Bi2SbTe4 [Imma] / MVS / density of states within about 0.4 eV of the Fermi energy 0.353 states/eV per atom
LaIrIn2 [Cmcm], (010) surface plane, 5.1 Å thick / r2SCAN+SOC / density of states within about 0.2 eV of the Fermi energy 0.896 states/eV per atom
Mg2HgZnS4 [P3m1] / HSE06 / a-axis length 4.008 angstrom / c lattice constant 13.10 angstrom / ρ_calc 4.035 g/cm³ / mean nearest-neighbour distance 2.429 angstrom / minimum interatomic distance 2.353 angstrom
Zr2Mo3Si4 [P21/c] / TASK / density of states within about 0.4 eV of the Fermi energy 0.511 states/eV per atom